First-principles data

RPBE gives V_Ir migration along the CsCl-type IrAl Σ3(112)[1-10] STGB (remark: not checked against measurements) a segregation energy from the same defect in bulk IrAl (negative if bound) of 0.22 eV.